Calculated properties

According to DFT-PBEsol, monoclinic Ag2CdSe3SiTe (Cm) has a heat of formation of -0.26 eV/atom.
According to DFT-PBEsol, monoclinic CoSn (P2_1/c) (using the IrSn cell parameters) (remark: doubtful: the average over energy may be far from the value at the Fermi level itself, and can even change the other way) has a density of states within about 0.4 eV of the Fermi energy of 0.836 states/eV per atom.
According to DFT (r2SCAN), monoclinic AlO4W (Cm) has a calculated VBM–CBM gap of 0.00 eV.
According to DFT-PBEsol, monoclinic IrNa4S4 (C2/m) (remark: not the ground state) has a magnetic moment of 0.31 μB/atom.
According to DFT (r2SCAN), trigonal BaHfN2O8 (P-3m1) has a median photon energy of the optical transitions of 10.24 eV.
At the DFT (LDA) level, hexagonal CoGeTi (P-62m) shows a density of states within about 0.2 eV of the Fermi energy of 0.828 states/eV per atom and a largest local magnetic moment (spin contribution) of 0.000 μB.
According to SOGGA, Ba4CuAgIn2O8 (I4/mmm) (remark: doubtful: it includes the strain energy of another functional's geometry) has a heat of formation of -1.60 eV/atom.
According to DFT (r2SCAN), Na2YAsO4 (P2/m) has a m_h* (harmonic average over directions) of 1.033 m₀.
At the LMBJ level, tetragonal MgMnSe2 (P-4m2) (at 6 GPa) shows a largest local magnetic moment (spin contribution) of 4.197 μB.
At the BEEF-vdW level, tetragonal Ni2Sb2Sm (I4/mmm) (remark: not the ground state) shows an atomic volume of 21.1 Å^3/atom.
At the SevenNet-l3i5 (machine-learned potential) level, rhombohedral F6KU (R-3) shows a polycrystalline shear modulus in the Voigt-Reuss-Hill approximation of 5.42 GPa, an E_VRH of 14.24 GPa, a second-order elastic constant C11 of 24.51 GPa, a second-order elastic constant C12 of 12.17 GPa, a second-order elastic constant C13 of 5.23 GPa and a second-order elastic constant C33 of 21.80 GPa.
At the DFT-PBEsol level, Ge4Sn4S2Te5Se (P2/m) (+3% biaxial strain in the (001) plane) shows an E_strained − E_unstrained of 11.15 meV atom⁻¹ and a half-trace of the in-plane stress tensor (compression negative) of 2.293 GPa.